DFT results

## reaction of W(CH₃)₆ with HI to form W(CH₃)₅I and CH₄ in the gas phase
ωB97X-D3(BJ) results
activation entropy at 298 K and 1 bar relative to the separated reactants on the singlet surface: -170.4 J/(mol K)
ΔZPE‡ (singlet, relative to separated reactants): 10.8 kJ mol⁻¹

## InHCl₂ + SiH₄ → InH₂Cl + SiH₃Cl (gas-phase ligand exchange)
ωB97X-D3(BJ) results
activation entropy at 298 K and 1 bar relative to the separated reactants on the singlet surface: -140.0 J/(mol K)
ΔZPE‡ (singlet, relative to separated reactants): 5.5 kJ mol⁻¹